Simulation summary

CoMnN3P in P2_1, #4
functional: r2SCAN+rVV10
volume: 10.5 Å³ per atom

In7Lu in P4/mmm, #123
functional: DFT (r2SCAN)
formation energy: -0.17 eV per atom